Calculated properties

| formula | symmetry | case | functional | remark | result |
|---|---|---|---|---|---|
| interstitial B at the coincidence interface of Si-terminated CoSi2(111) with Ta-terminated WC-type TaN(0001) | - | one solute atom per 0.86 nm², matched at 7:12 surface cells, rotated by 10.9°, TaN strained by -2.2% and -2.2% | DFT-PBEsol | the same calculation in r2SCAN missed its lab check; an idealized interface, with no sites tried inside the TaN; it's nearly two separate defects in one place; on the faces it's nearly two separate defects; the conductor would break within itself first | Rice-Wang change in the work of separation per solute atom (negative if embrittling) (solute on the CoSi2 fracture surface) 0.35 eV |
| isolated Nb adatom on the bare InAs(110) surface | - | - | r2SCAN+rVV10 | the adatom is metastable, as it's lower once it enters or rearranges the surface; it lies within the top layers, so is no ordinary adatom; functionals disagree on its spin | distance to the nearest As atom (at its lowest site) 2.64 Å; height above the clean surface's outermost atom (at its lowest site) -0.12 Å; Bader charge (at its lowest site) 0.86 e; magnitude of its Hirshfeld spin moment (at its lowest site) 2.10 μB |
| clean monoclinic ZrO2(-111) surface | - | Br atom (bonded to 2 Zr of the surface) of reacted Br2 (split into Br (on Zr) and Br (on O and Zr)), surface concentration Γ = 0.75 nm⁻² | PBEsol ΔSCF on r2SCAN+rVV10 geometries | not checked against measurements; other products may be lower | core-level Br 3d5/2 binding-energy shift (relative to Br bonded to Br in gaseous Br2) -3.89 eV |
| surface reaction CH3CH(CH3)OH_ads → CH3C(CH3)OH_ads + H_ads on Ru(0001) with 9.8 × 10¹⁴ cm⁻² of preadsorbed O | - | A = 1.02 nm² | harmonic transition-state theory on RPBE//rev-vdW-DF2 | the barrier may be too high, as the path starts above the reactants' lowest state; the barrier may be too low, as DFT didn't follow the whole path; may be too fast, as any rise to the separated fragments isn't counted | log10 of the forward rate constant in s⁻¹ (200 °C) -4.8; log10 of the forward rate constant in s⁻¹ (300 °C) -1.7; log10 of the forward rate constant in s⁻¹ (400 °C) 0.6; log10 of the reaction probability per collision from the gas (300 °C, if the layer doesn't block it) -16.6 |
| W deposition on an W(110) substrate by thermal ALD with sequential exposures to WF6 and then H2 | - | doses: 10 Pa for 2 s then 100 Pa for 10 s, with 5 s purges | a mean-field microkinetic model on r2SCAN+rVV10//rev-vdW-DF2 (worse than guessing on published processes) | this model missed its lab check; no growth of W; that may be false, as this functional puts deposition too far uphill | net W growth per cycle (100 °C) 0.00 atoms/nm²; net W growth per cycle (200 °C) 0.00 atoms/nm² |
| SiClF adsorbed on the Si-terminated HfSi(210) surface (b < c < a) | - | - | rev-vdW-DF2 | - | net Bader charge on the adsorbate -0.53 e; work function change on adsorption (one adsorbate per 1.07 nm²) 0.38 eV; highest harmonic wavenumber of the adsorbate 807 cm-1 |
| amorphous indium gallium zinc oxide with an atomic ratio of In:Ga:Zn = 10:1:1 | - | O atom (bonded to 4 In; 2.75 Å from the defect) at an O vacancy (charge 0; the missing O was bonded to 4 In; nearest metals In at 1.8 Å, In at 2.0 Å, In at 2.4 Å, In at 2.7 Å and In at 3.9 Å) | DFT-r2SCAN | not checked against measurements; a learned potential made the glass; with the core hole its sign may differ | initial-state O 1s binding-energy shift (relative to its element's mean in the defect-free film) 0.29 eV; initial-state O 1s binding-energy shift (relative to the same atom without the defect) 0.11 eV |
| amorphous indium gallium zinc oxide with an atomic ratio of In:Ga:Zn = 1:4:1 | - | O atom (bonded to 2 In and 1 Ga at 1.86 to 2.10 Å), melt-quench model no. 8, without defects | r2SCAN with semicore states | such values missed their lab check; a learned potential made the glass | quadrupole coupling C_Q of ¹⁷O 6.54 MHz |
| Si | - | Zn–Co defect pair (Zn_Si–Co_i), charge -1, spin 1, about C3v symmetry, nucleus: Si with 4 Si at 2.35 to 2.36 Å, 4.6 Å from the atom with the most spin, mean of 3 alike | r2SCAN on HSE06 geometries | - | net spin on the atom (in its Voronoi cell) 0.008 electrons |
| β-Ga2O3 | - | N–Zr defect pair (N_O–Zr_Ga), charge 0, on the O site with 4 Ga at 1.87 to 2.07 Å and the Ga site with 6 O at 1.94 to 2.07 Å, atom: Zr with 5 O at 2.02 to 2.23 Å and 1 N at 2.11 Å, part of the defect | PBEsol ΔSCF on r2SCAN geometries | such values missed their lab check, which had only other elements | core-level Zr 3d binding-energy shift (relative to Zr on Ga's site at charge +1) -0.84 eV |
| Ta2N | P-31m | Na replacing Ta, rich limits from the elemental reference phases or the onset of spontaneous vacancy formation, neglecting secondary compound phases | DFT-r2SCAN | not checked against measurements | solution energy (Ta-rich, Na from bulk Na) 2.32 eV; solution energy (N-rich, Na from bulk Na) 0.77 eV |
| interface-adjacent H interstitial at the coherent Al0.5Ga0.5N/GaN(0001) heterointerface | - | distance 6.3 Å into the Al0.5Ga0.5N from interface 1, Ga-face GaN(0001) against Al0.5Ga0.5N, bonding: 1 Ga + 1 N at q = +1, 1 Al + 2 Ga at q = -1 | HISS | one site in one model; its depth differs with its charge; the same calculation in HSE06 missed its lab check | transition level above valence band of GaN (+1/-1) 3.37 eV |